Computed values

When the (110) surface of LaCu3O4 (Pm-3n) is calculated with RPBE (remark: on (110), next to Cu and La), the RPBE dissociative adsorption energy of O2 (adjacent fragments) is 0.17 eV.
When the (001) surface of Ca2ScPt7As3 (I-4m2) is calculated with RPBE (remark: on the Ca side of (001), next to Ca and Pt), the RPBE dissociative adsorption energy of O2 (adjacent fragments) is -4.60 eV.
When the trigonal Pt3Be2 (10-12) surface (P-3m1, #164) is calculated with RPBE (remark: on (10−12), next to Be and Pt), the RPBE dissociative adsorption energy of O2 (adjacent fragments) is -3.74 eV.